- NaSiBO4 (100) in I-4: r²SCAN+rVV10 (remark: a learned potential puts a cut that couldn't be used 0.12 J/m² lower) semilocal ionisation energy 8.80 eV, semilocal electron affinity 2.18 eV
- ordered ZnTe0.25S0.75 in R3m: r2SCAN meta-GGA energy of formation -0.82 eV per atom
- V3Nb4C6 in R3: r2SCAN meta-GGA bulk modulus 242 GPa
- CuPtK in Imma: r²SCAN+rVV10 volume 18.3 Å³ per atom